Simulation summary

We ran r²SCAN+rVV10 on a surface O atom (bonded to Si, and to C of the adsorbate; 0.9 Å below the adsorbate-free surface's top heavy atom) beside reacted acetone (inserted into a surface Si-O bond) on amorphous SiO2 bearing 4.1 fluorine atoms per square nanometer (0.69 nm⁻² coverage) (remark: one small patch, and a learned potential made the glass; the surface is metastable, as it has a lower form; other products may be lower) and found that its oxygen–silicon bond length is 1.60 Å and its substrate–adsorbate bond distance d(O–C) is 1.41 Å.